- PtCaGeSi2 (I4mm, tetragonal): MACE-MPA-0 (machine-learned potential) enthalpy of formation -0.62 eV per atom
- WTi2VC4 (C2/m), (010) surface, 4.5 Å film: r2SCAN meta-GGA specific surface energy 3.51 J m⁻²
- Zn5SSe2Te2(100) (I-4m2, tetragonal), 8.2 Å thick layer: optPBE-vdW IP 5.38 eV
- Zn2SnCs2Te4(010) (C2/m, monoclinic), 9.0 Å thick layer: DFT (PBEsol) IP 3.95 eV
- Al3Zn2La2 (Cmcm, orthorhombic): mBEEF (remark: doubtful: it includes the strain energy of another functional's geometry) enthalpy of formation -0.44 eV per atom
- La2Si2O7 (C2/m, monoclinic): DFT (PBEsol) highest Γ-point phonon frequency of the simulation cell 1011 cm-1
- IrCs3F6 (C2/m, monoclinic), neutral Vac_Cs defect (9-fold site), 30-atom supercell: r2SCAN meta-GGA average outward breathing displacement of the defect's nearest neighbours -0.020 Å, maximum host-atom displacement Δr_max 1.376 Å
- MnRbO6I (P312, trigonal), neutral Vac_O defect, 27-atom supercell: r2SCAN meta-GGA average outward breathing displacement of the defect's nearest neighbours 0.038 Å, maximum host-atom displacement Δr_max 0.268 Å
- InAgCs2Cl6 (I4/mmm, tetragonal), Se_Cl defect, 1 out of 18: r2SCAN meta-GGA total magnetic moment per cell 1 μ_B, max. atomic spin moment m_s 0.587 μ_B
- Nb2TaZr (P4/mmm, tetragonal): PET-MAD-S 1.6 (machine-learned potential) Voigt–Reuss–Hill shear modulus 33.33 GPa, VRH Young's modulus 91.17 GPa, C11 157.8 GPa, C12 96.34 GPa, C13 86.73 GPa, C33 178.7 GPa
- Sr2IrAuIn4 (Amm2), (010) surface, 11.2 Å film: r²SCAN+SOC (remark: doubtful: it includes the strain energy of another functional's geometry) specific surface energy 0.97 J m⁻²
- Rh4Pt (I4/m), (110) surface, 8.5 Å film: r2SCAN meta-GGA ⟨d_NN⟩ 2.630 Å, separation of the film's two opposite outermost atomic planes 7.448 Å, shortest interatomic distance d_min 2.606 Å
- trirutile-type Bi2MgO6: B3LYP+SOC theoretical largest spacing between adjacent energy levels near the Fermi level 1.270 eV, theoretical gap between the highest occupied and lowest unoccupied levels 1.270 eV; vs expt.: optical gap 1.61 eV (diffuse reflectance)
- Zr4IrGa (I422), (100) surface, 9.9 Å film: HSE06 hybrid DFT E_vac − E_F 3.28 eV
- AlGa2 (P4/mmm, tetragonal), neutral Vac_Ga defect, supercell of 54 atoms, under gallium-rich conditions: r2SCAN meta-GGA ΔE_f 0.40 eV
- FePtO2 (R-3m, rhombohedral): WC net magnetization 0.88 μ_B/atom